First-principles data

[PET-MAD-S 1.6 (machine-learned potential)] Ga3Al2As4Sb in R3m: lowest Γ-point phonon frequency excluding acoustic modes (imaginary reported as negative) = 41.65 cm^-1
[HSE03] Cd3SeTe2 in Imm2: calculated lowest direct bandgap = 1.090 eV